1. zinc-blende Si₀.₅Ge₀.₅, Pt-on-Si substitution, ordered-alloy cell, N↑ − N↓ equivalent to 1 μB with defect charge +1 and 2 μB with defect charge 0: DD-r2SCAN (remark: the same atoms are lower as another defect; the spin is unsure; such values missed their lab check) vertical luminescence energy for conduction-band electron capture, initial defect charge +1 0.68 eV, Franck-Condon photoionization energy for electron release from charge 0 0.86 eV, Eem^vert (h⁺ capture, initial q = 0) 0.24 eV, E_opt (vertical), hole photoionization to the valence band from charge +1 0.42 eV
2. InGaZnO4 [P2/m], Re on Ga's site, with its cations ordered, net spin 0 μB at charge +4 and 1 μB at charge +3: HSE (remark: such energies were too low in their lab check) vertical luminescence energy for conduction-band electron capture, initial defect charge +4 1.46 eV, E_opt (vertical), hole photoionization to the valence band from charge +4 1.56 eV
3. c-Si, substitutional Bi atom, spin-polarized, total moment 0 μB at charge state +1 and 1 μB at charge state 0: DD-r2SCAN (remark: depends on the cell's size; such values missed their lab check) vertical luminescence energy for conduction-band electron capture, initial defect charge +1 0.07 eV, Franck-Condon photoionization energy for electron release from charge 0 0.10 eV, Eem^vert (h⁺ capture, initial q = 0) 1.05 eV, E_opt (vertical), hole photoionization to the valence band from charge +1 1.08 eV
4. β-Si₃N₄ [P6₃/m], Sb-on-Si substitution, N↑ − N↓ equivalent to 1 μB at q = 0 and 0 μB at q = -1, higher-lying local minimum at q = -1: r²SCAN (remark: one charge is never the lowest (negative U); such energies were too low in their lab check) vertical luminescence energy for conduction-band electron capture, initial defect charge 0 0.88 eV, Franck-Condon photoionization energy for electron release from charge -1 3.08 eV, Eem^vert (h⁺ capture, initial q = -1) 1.90 eV, E_opt (vertical), hole photoionization to the valence band from charge 0 4.10 eV